Computed values

formula; symmetry; system; theory; remark; result
antipolar orthorhombic (Pbca) ZrO2; -; clamped to the polar phase's (011) plane at +1% biaxial strain, in its own lowest orientation; DFT-LDA; not checked against measurements; "shortest edge of the pseudocubic cell 4.989 Å; middle edge of the pseudocubic cell 5.041 Å; longest edge of the pseudocubic cell 5.266 Å"
zinc-blende aluminum arsenide; -; defect pair of a Si-for-Al substitution and a Si-for-Al substitution, charge 0, Cs symmetry, atom: the defect's Si with the shorter distance to its nearest As, with 4 As as neighbours; r²SCAN; the defect has a further local mode, which wasn't calculated; "on-site force constant (stiffest axis, with all other atoms held) 13.5 eV/Å²; on-site force constant (middle axis, with all other atoms held) 11.3 eV/Å²; on-site force constant (softest axis, with all other atoms held) 11.2 eV/Å²"
splitting of surface-bound N₂H₄ into surface-bound NH₂NH and H on the rhodium (211) surface already carrying 1.7 cyclopentadienyl ligands per square nanometer; -; 1.78 nm² surface supercell; r2SCAN+rVV10//rev-vdW-DF2; "not checked against measurements; the search may have missed a lower arrangement of the layer; the slab's lower magnetic state isn't used"; reaction energy (each species adsorbed separately) -0.53 eV
gaseous BEt2; -; name: diethylboron; binary-encounter-Bethe (BEB) theory on Hartree-Fock orbitals with an ωB97M-V threshold; this method missed its lab check; peak total electron-impact ionization cross section 13.4 Å²
substitutional gallium on an ruthenium site in a-Ru₃₇Ta₃₇N₂₆; -; sample mean, one value per site; r²SCAN; "not checked against measurements; a learned potential made the glass; only 2 sites gave a value"; substitution energy (against bulk Ga and bulk Ru) -0.16 eV
Ni(100) at zero adsorbate coverage; -; etch step SF6(g) → 2 F (each on 2 Ni) + SF4 (on 2 Ni), where the SF4 is held only through its F, with no bond from its S to the surface (SF6 breaking its S-F bond), surface unit cell of 0.96 nm²; RPBE//r2SCAN+rVV10; not checked against measurements; "activation barrier (from the adsorbed state) 0.43 eV; transition-state energy (relative to the separated reactants) 0.61 eV; reverse barrier 2.30 eV; overall barrier (largest rise from any state to a later one) 0.61 eV"
Hg-doped InAs (F-43m, 2.8×10²⁰ cm⁻³, 1.56% of In sites substituted); -; non-SOC calculation, ordered array of charge-neutral dopants, undoped r2SCAN+rVV10 cell parameters; LAK on r2SCAN geometries; not checked against measurements; Fermi level below the valence band edge (undoped host with as many holes in jellium) 0.111 eV
bare Cu(111); -; "surface Cu atom (bonded to H and 9 Cu; level with the adsorbate-free surface's top heavy atom; one of 6 alike) beside the adsorbed product of the step SiH3* → SiH2* + H* (earlier: SiH4 dissociates at its bond to H), coverage 1.14 per nm²"; r2SCAN on r2SCAN+rVV10 geometries; the product may have lower forms; "Bader charge of Cu (ground state) 0.09 e; Bader charge of Cu (with the core hole, counting its charge) 0.57 e; range of the initial-state Cu 2p3/2 shifts over the like atoms (highest less lowest) 0.08 eV"
H/Si(100)-(2×1) at 1 ML coverage (one H on each dimerized Si); -; band of the symmetric C-H stretch of CH2 bonded to C and N (3 modes per cell) at the reacting site after the step Si-H* + Hf(NEt2)4 → Si-Hf(NEt2)3* + HNEt2, 1.2 nm² supercell; GGA-PBEsol; "not checked against measurements; the product may have lower forms; rough, from few k-points"; infrared intensity (per cell, summed over both in-plane directions) 190 km/mol
reactant complex of the gas-phase abstraction Ru(cymene)(chd) + OH → Ru(cyclo[C(CH(CH2)(CH3))CHCHC(CH3)CHCH])(chd) + H2O; -; "doublet; chd: 1,3-cyclohexadiene, cymene: p-cymene"; ωB97X-D3(BJ); -; "entropy at 298 K and 1 bar relative to the separated reactants -105.2 J/(mol K); Ru-O distance (additional bond between the two reactants) 1.95 Å; Ru-O Mayer bond order (additional bond between the two reactants) 0.82; total Hirshfeld charge on the first reactant's atoms 0.31 e; net spin population on the first reactant's atoms 0.96"
second intermediate in the NH₃-assisted hydrolysis of the Si–N bond of Si(NHSiH₃)F₂-NHSiH₃ (silicon nitride cluster model) in aqueous solution; -; "3 further explicit waters, etchant at 1 mol/L, associative path; at this point: adduct"; ωB97M-V/SMD//B3LYP-D4; -; "Si-N Wiberg bond order (bond to the leaving group) 0.42; intrinsic atomic orbital charge on the central Si 1.89 e; intrinsic atomic orbital charge on the leaving N -0.95 e; Si-O Wiberg bond order (new bond) 0.72"
Ag(111) (clean surface); -; ordered monolayer of the amine C12H27N (R-NH2 → RNH2*, R = dodecyl), 5.56 × 10¹⁴ molecules/cm², 2 per cell; optB88-vdW on rev-vdW-DF2 geometries; "not checked against measurements; not every molecule is bonded to the surface"; reaction energy per molecule (from the uncoated surface and the gas, negative if favourable) -1.95 eV
Al(111) (clean surface); -; ordered monolayer of the sulfonic acid C10H5F17O3S (R-SO3H → RSO3* + ½ H2, R = 1H,1H,2H,2H-perfluorodecyl), 2.42 × 10¹⁴ molecules/cm², 1 per cell; BEEF-vdW on rev-vdW-DF2 geometries; "this kind of calculation missed its lab check; such changes were mostly too negative; a thicker slab binds a little more weakly"; change in work function on coating 0.19 eV
GaAlAs₂:Zn (P-4m2, [Zn] = 3.4×10²⁰ cm⁻³, 3.12% of Ga sites); -; atomically ordered alloy, neutral dopants on a regular lattice, r2SCAN cell of the dopant-free crystal, SOC off; LAK on r2SCAN geometries; the same calculation in HSE06 missed its lab check; "rise of the absorption edge 0.124 eV; optical effective mass of the holes 0.502 m_e; unscreened plasma energy 0.969 eV"
an O vacancy with added H near the interface of Al2O3 on Ga-terminated GaAs(001); -; 0.1 Å into the amorphous Al2O3 from interface 1, the upper cation-terminated (001) face of GaAs against Al2O3; TASK; "one site in one model; the same calculation in HSE06 missed its lab check"; transition level above valence band of GaAs (+1/-1) 1.04 eV
fluorinated wurtzite ZnO(10-10), with 11.9 F per nm²; -; ligand transfer F* + SiI(CH3)3 → I* + SiF(CH3)3, which hands I to a top Zn atom (originally bonded to 4 F and 1 O), 1.34 nm² cell; r2SCAN+rVV10; the surface is metastable, as it has a lower form; "Bader charge of the reacting Zn atom at the transition state 1.40 e; Bader charge of the reacting F atom at the transition state -0.82 e; Bader charge of the reacting Si atom at the transition state 2.79 e; Bader charge of the reacting I atom at the transition state -0.41 e"
baddeleyite-type hafnia; -; defect pair of a F-for-O substitution and a La-for-Hf substitution, charge -1, spin 1/2, on the O site with 3 Hf at a mean 2.08 Å, about C1 symmetry, nucleus: Hf with 6 O at 2.07 to 2.28 Å and 1 F at 2.12 Å, with the most spin; PBEsol on HSE06 geometries; "hardly checked against measurements for such a metal; this charge is never the stable one; the orbital term is left out, and may be large; the isotropic part lacks core polarization"; "isotropic ¹⁷⁷Hf hyperfine coupling a 10.5 MHz; axial ¹⁷⁷Hf hyperfine coupling b (A∥ = a + 2b) 6.72 MHz"
(0001)-oriented AlN with three-quarters of a monolayer of fluorine atoms, referenced to the topmost aluminum layer; -; "surface Al atom (bonded to 3 N, and to F of the adsorbate; 4.4 Å below the adsorbate-free surface's top heavy atom) beside reacted CF2 (split into C (on Al and N) and 2 × F (on Al)), adsorbed at a surface density of 1.00 × 10¹⁴ per cm²"; r2SCAN ΔSCF on r2SCAN+rVV10 geometries; "its lab check passed, but had no case like this; the slab has an unscreened polarization field; other products may be lower"; final-state (screening) part of the Al 2p3/2 shift (relative to the substrate's own line) 0.19 eV
diamond-cubic germanium; -; defect pair of a substitutional Si atom and H in an interstitial position, at the measured lattice, charge 0, spin 1/2, about C3v symmetry, nucleus: Ge with 4 Ge at 2.43 to 2.45 Å, 3.71 Å from the atom with the most spin, mean of 3 alike; DD-PBE0 on HSE06 geometries; "this charge is never the stable one; probably depends on the cell's size"; net spin on the atom (in its Voronoi cell) 0.011 electrons
HF + Si(OH)₃(Si(SiH₃)₃) → SiF(OH)₃ + SiH(SiH₃)₃ (in water); -; undissociated solutes at 1 mol L⁻¹ in pure water, no explicit solvent molecules; ωB97M-V/C-PCM//B3LYP-D4; checked against only a few measurements; Gibbs energy of reaction at 25 °C -149.0 kJ/mol
cubic yttria; Ia3̄; defect pair of an Al-for-Y substitution and a Hf-for-Y substitution, lowest-energy structure taken separately for each charge; DD-r2SCAN; "the supercell may bias an open shell's anisotropy; unreliable, as a carrier is only weakly bound; not checked against measurements"; "lowest principal value of the elastic dipole (positive if it expands the crystal) (charge 0) -23.2 eV; middle principal value of the elastic dipole (positive if it expands the crystal) (charge 0) -10.0 eV; highest principal value of the elastic dipole (positive if it expands the crystal) (charge 0) -7.6 eV"
In-Ga-Zn oxide (amorphous, 5:1:6 metal atomic ratio); -; hydroxyl's O at interstitial H (charge +1); LAK with a full core hole on r2SCAN geometries; "such values missed their lab check; a learned potential made the glass; some sites aren't minima in HSE06; some sites include a lasting rearrangement of the glass"; "centroid of the O K-edge absorption (over 528 to 548 eV, with 1 eV broadening, calibrated to ZnO's measured peak, mean over the 7 sites where it's bonded to 3 In) 539.25 eV; centroid of the O K-edge absorption (over 528 to 548 eV, with 1 eV broadening, calibrated to ZnO's measured peak, mean over the 8 sites where it's bonded to 1 In and 2 Zn) 539.30 eV; shift of the onset of the O K-edge absorption (relative to the same atom without the defect, mean over 30 sites) 1.95 eV; shift of the onset of the O K-edge absorption (relative to the same atom without the defect, lowest of 30 sites) 1.01 eV; shift of the onset of the O K-edge absorption (relative to the same atom without the defect, highest of 30 sites) 2.55 eV; scatter (1σ) of the shift of the onset of the O K-edge absorption (over 30 sites) 0.34 eV"
IrCl3* dissociation to IrCl2* + Cl* on CH3/Ir(111) with 7.8 CH3 species/nm²; -; 1.03 nm² cell; RPBE//rev-vdW-DF2; the reactant is unbound in this method, so this means little; activation barrier from the adsorbed reactant 0.53 eV
amorphous indium-zinc oxide (1:2 In:Zn); -; "O atom (bonded to 3 In and 1 Zn; 3.86 Å from the defect) at interstitial H (charge -1; as H on metal; nearest metals Zn at 1.9 Å, In at 1.9 Å, Zn at 1.9 Å, Zn at 3.2 Å and Zn at 3.2 Å)"; LAK on r2SCAN geometries; "such values missed their lab check; a learned potential made the glass; usually not the lowest form at this charge; includes a lasting rearrangement of the glass"; quadrupole coupling C_Q of ¹⁷O 1.29 MHz